First-principles data

Crystal, System, Theory, Remark, Initial-state Be 1s binding-energy shift from the perfect crystal (mean over 2 atoms 1.6 Å from the defect's centre) [eV], "Initial-state Be 1s binding-energy shift from the perfect crystal (one atom 2.1 Å from the defect's centre, the lower in value of 2 sorts there) [eV]", "Initial-state Be 1s binding-energy shift from the perfect crystal (one atom 2.1 Å from the defect's centre, the higher in value of 2 sorts there) [eV]", Initial-state Be 1s binding-energy shift from the perfect crystal (one atom 2.5 Å from the defect's centre) [eV], Initial-state Be 1s binding-energy shift from the perfect crystal (one atom 2.8 Å from the defect's centre) [eV], Initial-state Be 1s binding-energy shift from the perfect crystal (mean over 2 atoms 3.7 Å from the defect's centre) [eV]
wurtzite BeO, "pair made of a F dopant on an O site and a H interstitial defect, charge 0", r²SCAN, "such values missed their lab check, which had only other elements", -0.06, 0.18, 0.26, 0.30, 0.15, -0.19